Calculated properties

Crystal & Symmetry & Case & Method & Remark & Result \\
\hline
silyl-transfer reaction MoF5 + SiH2Cl2 → Mo(SiHCl2)F4 + HF in the gas phase & - & - & ωB97M-V//ωB97X-D3(BJ) & not checked against measurements & enthalpy of activation at 298 K (doublet pathway, from separated reactants) 149.7 kJ mol⁻¹ \\
Cu diffusion along the Σ11 (113)[1-10] symmetric tilt grain boundary in fcc Al & - & - & PBEsol & the same calculation in r2SCAN missed its lab check & energy penalty for substitutional occupancy by Cu relative to its most stable state there 0.00 eV; energy of the Cu_Al–V_Al pair relative to the most stable Cu state there 0.69 eV; energy of interstitial or interstitialcy Cu above the most favourable Cu configuration there 0.23 eV \\
Ru(0001), with a quarter layer of O in hcp hollows (2×2) & - & Cl atom (bonded to 3 Ru of the surface; one of 2 alike) of reacted SiMeCl3 (split into CH3ClSi (on O and Ru) and 2 × Cl (on Ru)), coverage 0.99 per nm² & r2SCAN ΔSCF on r2SCAN+rVV10 geometries & its lab check passed, but had no case like this; other products may be lower & E_B(Cl 2p3/2) (E_F = 0, calibrated to one experimental line) 198.46 eV \\
GaAs:Sb (F-43m, [Sb] = 1.4×10²¹ cm⁻³, 6.25% of the As sublattice) & - & neutral dopants in a periodic supercell, undoped r2SCAN lattice parameters, without SOC & TASK on r2SCAN geometries & not checked against measurements & doping-induced valence band edge shift (aligned at the host cores) 0.099 eV; retained spectral weight at the valence band maximum (VBM) 97 %; Sb character of the VBM 10 %; change in CBM energy due to doping, with the host atom cores as reference 0.093 eV; remaining spectral weight at the bottom of the conduction band 94 %; atom-projected weight of Sb at the conduction band edge E_C 1.7 % \\
monoclinic zirconia & #14 & As_Zr, total spin moment of 1 μB in the -2 charge state and 0 μB in the -3 charge state & HISS & one charge is never the lowest (negative U); the same atoms are lower as another defect; a lower electronic state was found; such values missed their lab check & vertical photoionization energy for electron emission from charge state -3 1.78 eV \\
non-crystalline In–Ga–Zn oxide with [In]:[Ga]:[Zn] = 5:1:3 & - & In atom (bonded to 4 O; 3.31 Å from the defect) at interstitial H (charge -1; as a hydroxyl; nearest metals Zn at 2.5 Å, Zn at 2.8 Å, In at 2.8 Å, In at 2.8 Å and Zn at 2.8 Å) & HSE06 on r2SCAN geometries & such values missed their lab check, which had only other elements; a learned potential made the glass; it may ionize in a larger cell; metals trap two of the electrons, and in HSE06 such forms are almost never as stable as charge +1; includes a lasting rearrangement of the glass & ¹¹⁵In NMR quadrupolar coupling parameter C_Q 215 MHz \\
a Si dangling bond (backed by three Si) with B in place of the Si near the interface of SiO2 on Si0.75Ge0.25(001) strained to Si & - & 0.8 Å into the Si0.75Ge0.25 from interface 2 & HSE06 & one site in one model; shallow levels aren't counted & thermodynamically stable charge state for E_F at the Si0.75Ge0.25 valence band maximum 0.00 e; equilibrium charge state with E_F at the conduction band edge of Si0.75Ge0.25 -1 e \\
the aqueous cleavage of the Si-Si bond of SiH2(NH2)-SiH3 (a cluster model of silicon-rich nitride) by OH⁻ & - & 3 further explicit waters, etchant at 1 mol/L, associative path & DLPNO-CCSD(T)/CBS//B3LYP-D4 plus ωB97M-V/SMD solvation & this method missed its lab check & ΔG of the product complex vs. separated reactants (25 °C) -95.8 kJ mol⁻¹ \\